First-principles data

1. adsorbed layer of N atoms on Co/Si-terminated CoSi2(110), cell cross-section 1.21 nm^2: harmonic free energies on r²SCAN+rVV10//rev-vdW-DF2 (remark: not checked against measurements; rough, and ignores reactions; a lower bound, as no denser layer was counted) equilibrium θ under N2 (10 Pa, 200 °C) 14.0 per nm²